Simulation summary

compound; symmetry; functional; reflectivity for light of wavelength 450 nm [%]; reflectivity for light of wavelength 550 nm [%]; reflectivity for light of wavelength 633 nm [%]; reflectivity for light of wavelength 650 nm [%]
tetragonal As2Ca2Pd5; P4/mmm; r²SCAN; 50; 54; 57; 58
Zr6P2O; C2/m; r²SCAN; 52; 53; 53; 54